BaZnTe2O7 (space group #40), oxygen-site nitrogen (NO), site 4b at 0.25 0.48 0.97; r²SCAN with HSE06 band edges; unpaired-spin count for q = +2: 1; unpaired-spin count for q = +1: 0.00; unpaired-spin count for q = 0: 1; unpaired-spin count for q = -1: 0.00
C3H4KN3OS3 (101) (space group #2), NS3 termination above C3H3N, from the bulk band edges; r²SCAN+rVV10; electron affinity: 3.48 eV